crystal, symmetry, case, theory, remark, result
surface reaction Mo(C6H6)2(ads) → Mo(C6H6)(ads) + C6H6(ads) on CO-covered Mo(321) (6.6 CO per nm²), -, 1.67 nm² cell, rev-vdW-DF2, this method missed its lab check on clean surfaces' barriers; a bond is so stretched that an adsorbate may be little more than its pieces; the saddle has no imaginary mode on a rigid slab; a lower path may have been missed, activation barrier relative to the adsorbed reactant 0.61 eV
TaN, P-62m, "ε-phase structure, in tension along [10-10], other stresses relaxed", PBEsol, not checked against measurements, engineering tensile strain at peak stress 18.6 %
α-Al2O3, -, "Pd replacing Al, charge -2, spin 1/2, about C1 symmetry, nucleus: O with 3 Al at 1.77 to 1.86 Å and 1 Pd at 2.10 Å, 2.1 Å from the atom with the most spin", PBEsol on HSE06 geometries, "the sign means little, as η is near 1", ¹⁷O quadrupole coupling constant 1.60 MHz
α-quartz SiO2, P3221, "Zr on Si's site next to Zr on Si's site, net spin 1 μB at charge +1 and 0 μB at charge 0", HISS, it has rearranged away from the named sites; the pair isn't bound at some charges; one vibration describes it poorly; such values missed their lab check, "accepting-mode phonon energy ħΩ for charge state +1, along the +1/0 configuration coordinate 21 meV; S (q = 0, from the q = +1 geometry) 98; accepting-mode phonon energy ħΩ for charge state 0, along the +1/0 configuration coordinate 21 meV; luminescence band width at 0 K for capture of an electron by the defect with charge +1 0.58 eV"
amorphous In-Ga oxide (In:Ga = 1:1), -, "Ga atom (neighbours O at 1.84, 1.86 and 1.92 Å; H at 1.57 Å; nearest metal Ga at 3.25 Å; 1.57 Å from the defect) at an O vacancy holding one H (charge 0; as H on metal; the missing O was bonded to 3 In and 1 Ga; nearest metals Ga at 2.1 Å, In at 2.5 Å, In at 2.7 Å, In at 3.2 Å and In at 3.2 Å)", HSE06 on r²SCAN geometries, a learned potential made the glass; this form is never the stable one in HSE06, local s spin magnetization inside the PAW sphere 0.005 electrons; l = 1 projected spin population in the atom's PAW augmentation sphere 0.008 electrons; d component of the site-projected spin magnetisation (PAW sphere) 0.001 electrons
gaseous GaH2(NHMe), -, name: dihydrido(methylamido)gallium, G0W0@ωB97X-D3(BJ)//ωB97X-D3(BJ), -, "binding energy of occupied level 1, counted from the highest, with levels of like energy grouped 9.1 eV"
HfZrO4, Pc, "N on O's site next to Y on Hf's site, polar orthorhombic phase, Hf and Zr in alternate (001) planes, charge +2, at a 3-fold site of O, C1 symmetry", RPBE at r²SCAN's lattice, -, "interatomic distance d_N–O from the defect N, averaged over 2 adjacent O atoms 1.475 Å"
surface step TaCl_ads → Ta_ads + Cl_ads on Al3Ta(110) (Al-terminated) with 2.9 I per nm² preadsorbed, -, 1.4 nm² cell, harmonic transition-state theory on r²SCAN+rVV10//rev-vdW-DF2, the same calculation in rev-vdW-DF2 missed its lab check on clean surfaces' barriers; an adsorbed state may be short-lived, "log10 k_fwd (s⁻¹) at 200 °C 7.8; log10 k_fwd (s⁻¹) at 300 °C 8.6; log10 k_fwd (s⁻¹) at 400 °C 9.1; log₁₀(k_−1/s⁻¹), reverse step, per site with θ = 1 for each reacting adsorbate, T = 300 °C 10.4"
gas-phase ligand exchange MoO2(acac)2 + SiH(CH3)3 → MoH(O)2(acac) + Si(CH3)3(OC(CH3)(CHC(CH3)(O))), -, acac: acetylacetonate, PBE0-D3(BJ)//ωB97X-D3(BJ), not checked against measurements, ΔH_rxn at 298 K 62.6 kJ/mol
reaction CH2CH* + O* → CH2C* + OH* on the Ir(100) surface, -, -, harmonic transition-state theory on optB88-vdW//rev-vdW-DF2, the same calculation in rev-vdW-DF2 missed its lab check on barriers, "log10 of the forward rate coefficient in s⁻¹ per surface site at 200 °C, for unit coverages of the reactants 5.5; log10 of the forward rate coefficient in s⁻¹ per surface site at 300 °C, for unit coverages of the reactants 6.8; log10 of the forward rate coefficient in s⁻¹ per surface site at 400 °C, for unit coverages of the reactants 7.8; log₁₀(k_−1/s⁻¹), reverse step, per site with θ = 1 for each reacting adsorbate, T = 300 °C 5.2"
"amorphous mixed oxide of indium, gallium and zinc in the atomic proportions 1:3:6", -, "O atom (neighbours Ga at 1.89 Å (which has 4 O), Zn at 1.93 Å (4 O), In at 2.07 Å (6 O)), defect-free, quenched sample 5", LAK ΔSCF on r²SCAN geometries, not checked against measurements; a learned potential made the glass, ΔEB(O 1s) with respect to the pristine-film O average 0.12 eV
formation of SiH3SiH2SiH2* and HI* from Si3H8* and I* on the silicon-terminated HfSi(210) surface (indexed with b < c < a), -, -, harmonic transition-state theory on RPBE//rev-vdW-DF2, an adsorbate has partly split, "log10 of the forward rate coefficient in s⁻¹ per surface site at 200 °C, for unit coverages of the reactants 1.2; log10 of the forward rate coefficient in s⁻¹ per surface site at 300 °C, for unit coverages of the reactants 3.2; log10 of the forward rate coefficient in s⁻¹ per surface site at 400 °C, for unit coverages of the reactants 4.7; log₁₀(k_−1/s⁻¹), reverse step, per site with θ = 1 for each reacting adsorbate, T = 300 °C 11.6"
diamond cubic Si, Fd-3m, "Sn on Si's site next to interstitial Co, charge +1, spin 1, about C2v symmetry, nucleus: Si with 3 Si at 2.34 to 2.37 Å, 1 Co at 2.49 Å and 1 Sn at 2.57 Å, 2.49 Å from the atom with the most spin, mean of 2 alike", r²SCAN on HSE06 geometries, the isotropic part lacks core polarization, Fermi-contact hyperfine coupling a for silicon-29 -12.6 MHz; anisotropic ²⁹Si hyperfine constant b (A∥ = a + 2b) 1.75 MHz
gas-phase proton-transfer reaction SiHClI2 + HCl → SiCl2I2 + H2, -, -, CCSD(T)//ωB97X-D3(BJ), "the same calculation in ωB97M-V missed its lab check on activation energies; its basis overbinds saddles with such heavy atoms, so the barrier is probably too low", 298 K activation enthalpy for the singlet channel measured from the separated-reactant asymptote 180.0 kJ/mol
amorphous GaZnO_x (Ga/Zn = 1/5), -, "Zn atom (with a share of the trapped electrons; neighbours O at 1.92 and 2.07 Å; nearest metal Zn at 2.42 Å; 2.49 Å from the defect) at interstitial H (charge -1; as a hydroxyl; nearest metals Zn at 2.5 Å, Zn at 2.5 Å, Zn at 2.6 Å, Zn at 2.6 Å and Zn at 2.9 Å)", r2SCAN, "not checked against measurements; a learned potential made the glass; it may ionize in a larger cell; metals trap two of the electrons, and in HSE06 such forms are almost never as stable as charge +1; includes a lasting rearrangement of the glass; without the cell's charged background, about 0.2 eV higher per unit of positive charge; with the core hole its sign may differ", initial-state Zn 1s core-level shift (CLS) from the mean Zn binding energy in the defect-free film 0.82 eV; defect-induced initial-state shift in the Zn 1s binding energy of the same atom 0.66 eV
reaction Zr(CH3O)(MeCp)2* → Zr(CH3O)(MeCp)* + (MeCp)* on Si-terminated ZrSi2(021) (axes c < a < b), -, -, rev-vdW-DF2, this method missed its lab check; a much lower path may exist, activation barrier relative to the adsorbed reactant 1.13 eV
hydrolysis of the Si–Cl bond in Si(SiH3)3–Cl (a cluster model of halogen-etched silicon) in aqueous solution, -, "1 further explicit water, in pure water, direct path with no adduct", ωB97M-V/C-PCM//B3LYP-D4, "this method missed its lab check; rough, as its top isn't a saddle; a lower path may exist", "overall free-energy barrier ΔG‡ (25 °C, largest climb from the reactants or any earlier minimum) 82.7 kJ/mol; log10(k_Eyring/s⁻¹) per bond at 25 °C in pure water -1.7"
β-Si3N4(0001) surface with 6.0 NH2/nm² and 6.0 NH/nm², -, "reaction N-SiH2(NEt2)* + NH2 → N-SiH(NH2)(NEt2)* + H (ligand's substitution by a radical; following N-H* + SiH2(NEt2)2 → N-SiH2(NEt2)* + HNEt2; the grafted Si is bonded to one NH of the surface), 1.50 nm² cell", r²SCAN+rVV10, not checked against measurements; a barrierless path may exist; a higher saddle may lie on the way; a lower path may exist, TS energy vs. separated reactants -0.02 eV; reverse barrier from the adsorbed products 0.85 eV
amorphous InZnO_x (In/Zn = 5/1), -, "In atom (bonded to 6 O at 2.08 to 2.55 Å), defect-free, quenched sample 4", r²SCAN with semicore states, "such values missed their lab check, which had only other elements; a learned potential made the glass", quadrupole coupling constant C_Q of ¹¹⁵In -211 MHz
W single atom + V_S(top) in free-standing 1H-TaS2 monolayer, -, -, r²SCAN+rVV10 on rev-vdW-DF2 geometries, "this method missed its lab check; noisy, as this method makes the sheet falsely magnetic", lowest-energy-site energy with respect to an adatom on the pristine monolayer -0.27 eV
a-InGaZnO4 cooled at a rate of 3 × 10¹² K/s, -, "O atom (bonded to 1 Ga and 3 Zn; 4.00 Å from the defect) at an O vacancy (charge 0; the missing O was bonded to 2 In and 2 Zn; nearest metals In at 1.9 Å, In at 1.9 Å, Zn at 2.2 Å, Zn at 2.3 Å and Ga at 3.4 Å)", r2SCAN, not checked against measurements; a learned potential made the glass; with the core hole its sign may differ, initial-state O 1s core-level shift (CLS) from the mean O binding energy in the defect-free film 0.17 eV; defect-induced initial-state shift in the O 1s binding energy of the same atom -0.16 eV
monoclinic ZrO2, "P2_1/c, No. 14", "Ti replacing Zr, charge -1, spin 1/2, about C1 symmetry, nucleus: O with 1 Ti at 2.03 Å and 2 Zr at 2.04 to 2.11 Å, 2.03 Å from the atom with the most spin", DD-PBE0 on HSE06 geometries, -, "isotropic ¹⁷O hyperfine constant A_iso 4.35 MHz; axial component of the ¹⁷O hyperfine tensor, (A∥ − A_iso)/2 -1.78 MHz; ¹⁷O quadrupole coupling constant -1.10 MHz; Voronoi spin population of the atom 0.013 electrons"
amorphous Ga-Zn oxide (Ga:Zn = 2:1), -, "O atom (neighbours Ga at 1.86 Å (which has 4 O), Ga at 1.89 Å (4 O), Ga at 2.00 Å (4 O); 2.58 Å from the defect) at an O vacancy holding one H (charge +1; as H on metal; the missing O was bonded to 2 Ga and 1 Zn; nearest metals Ga at 1.7 Å, Zn at 1.8 Å, Ga at 3.0 Å, Zn at 3.3 Å and Ga at 3.5 Å)", r2SCAN, "not checked against measurements; a learned potential made the glass; without the cell's charged background, about 0.2 eV higher per unit of positive charge; with the core hole its sign may differ", initial-state O 1s core-level shift (CLS) from the mean O binding energy in the defect-free film 0.27 eV; defect-induced initial-state shift in the O 1s binding energy of the same atom 0.27 eV
beta-Ga2O3, "C2/m, No. 12", "Mo replacing Ga, on the Ga site with 4 O neighbours at a mean 1.84 Å, net spin 0 μB at charge +3 and 1 μB at charge +2, in a metastable form at charge +2", HISS, this method missed its lab check, trap level Et − Ev (2+/3+) 2.11 eV; trap depth Ec − Et (2+/3+) 3.28 eV